Simulation summary

| Formula | Symmetry | System | Functional | Average outward displacement of the defect's nearest neighbors [Å] | Maximum change in position of a host atom [Å] |
|---|---|---|---|---|---|
| monoclinic Hf4Zr3N7 | #12 | neutral V_{Hf} (site 2 of 2), cell size N_atoms = 42 | r2SCAN | 0.120 | 0.123 |